First-principles data

1. Y2S2Se (C2): PBEsol theoretical electronic band gap 1.45 eV
2. Pd5Mo (P-62m): HISS theoretical electronic band gap 0.00 eV
3. Pd2Te3 (R-3): HSE06 theoretical electronic band gap 0.00 eV
4. ZnSe: r²SCAN theoretical electronic band gap 1.87 eV; vs lab value: band gap 2.8 eV (0 K)
5. Cu3Hg4 (I4/mmm): HISS (remark: doubtful: it relaxed to a cell whose proportions differ from the given one's by over 8%) theoretical electronic band gap 0.00 eV
6. BiAs2Te3 (P-3m1): sX-LDA theoretical electronic band gap 0.00 eV
7. Ni8Co4Fe (C2/m), external pressure of 8 GPa: HISS theoretical electronic band gap 0.00 eV
8. C6Cl2N2S4 (P2_1/c), under biaxial strain of -1.2% in the (001) plane: DD-PBE0 theoretical electronic band gap 1.95 eV
9. MoZnH6 (R-3m): HSE06 theoretical electronic band gap 1.16 eV
10. AgSeO3 (C2/m): LDA theoretical electronic band gap 0.00 eV
11. Al4AuNi (P3m1), same cell size and shape as NiCuAl4: PBEsol theoretical electronic band gap 0.00 eV
12. A15 PtNb3 (Pm-3n), under biaxial strain of -2% in the (110) plane: HSE06 theoretical electronic band gap 0.00 eV; vs lab value: unstrained PtNb3 (A15, Pm-3n): band gap 0 eV (a metal, no gap)